Calculated properties

1. otherwise clean Si(001)-2×1, with its top layer of Ge, reaction PHC(CH3)3* → PC(CH3)3* + H* (decomposition of an adsorbed fragment; the group's H moves to a surface Ge atom that is three or more bonds from its site, and its P atom bonds to a surface Ge atom that is two bonds from its site) at the two atoms of one dimer (Ge-PHC(CH3)3 and Ge-H), 2.36 nm² cell: transition-state theory on RPBE//r2SCAN+rVV10 (remark: r2SCAN+rVV10 missed its lab check on barriers) base-10 logarithm of the barrier-crossing rate constant in s⁻¹ at 400 °C 4.4, base-10 logarithm of the barrier-crossing rate constant in s⁻¹ at 600 °C 6.3, base-10 logarithm of the barrier-crossing rate constant in s⁻¹ at 800 °C 7.6, base-10 logarithm of the barrier-crossing rate constant in s⁻¹ at 1000 °C 8.4
2. clean Si(001)-(2×1) surface, reaction P(SiH3)3(g) → P(SiH3)2* + SiH3* (dissociative adsorption; the two halves go to the two atoms of one dimer) at whichever two nearby dimer atoms give the lowest path (bare Si and bare Si), 2.36 nm² simulation cell: transition-state theory on HSE06-D3(BJ)//r2SCAN+rVV10 (remark: r2SCAN+rVV10 missed its lab check on barriers; a lower path may exist) log10 k_ads→TS (k in s⁻¹) at 400 °C 9.4, log10 k_ads→TS (k in s⁻¹) at 600 °C 10.3, log10 k_ads→TS (k in s⁻¹) at 800 °C 10.8, log10 k_ads→TS (k in s⁻¹) at 1000 °C 11.1